orthorhombic NaO4Cl, (001) slab, 7.1 Å film by PBEsol -> VBM depth below vacuum 7.65 eV
cadmium telluride CdTe, (110) slab, about 14 Å thick, with S for the outermost Te by optB88-vdW -> VBM depth below vacuum 5.31 eV
Janus PtSSe [P3m1, No. 156], 2D sheet, 1 layer by PBEsol (remark: doubtful) -> VBM depth below vacuum 5.64 eV
Hf2ZrS3Se3 [Cm, No. 8], 2D sheet, 2 layers by PBE+D3(BJ) -> VBM depth below vacuum 5.75 eV
LiYNCl [R3m, No. 160], (11-20) slab, 7.0 Å film by PBE -> VBM depth below vacuum 3.65 eV
sodium indium fluoride NaInF4 [R-3m, No. 166], (11-20) slab, 5.8 Å film by PBE -> VBM depth below vacuum 8.94 eV
Li2NbBiO6 [R-3], (11-20) surface, 7.8 Å film by r2SCAN -> VBM depth below vacuum 7.36 eV
InAlAsSb [R3m], (11-20) surface, 4.4 Å film by PBEsol -> VBM depth below vacuum 5.25 eV
cubic SrF2 [Fm-3m], (311) surface, 13.9 Å film by PBEsol (remark: doubtful: the cell's symmetry or starting geometry may have kept it from a lower structure) -> VBM depth below vacuum 6.80 eV [experiment: SrF2 (Fm-3m): ionisation energy = 10.96 eV (printed as work function, Fermi energy plus half the gap)]
NaCl-type NaH, (001) slab, 21.6 Å film by PBE -> VBM depth below vacuum 4.21 eV
GaAlPSb [P3m1], (11-20) surface, 6.2 Å film by PBE -> VBM depth below vacuum 5.05 eV
tin germanide SnGe [F-43m, No. 216], (110) slab, 11.0 Å film, hydrogen-capped by PBE -> VBM depth below vacuum 4.47 eV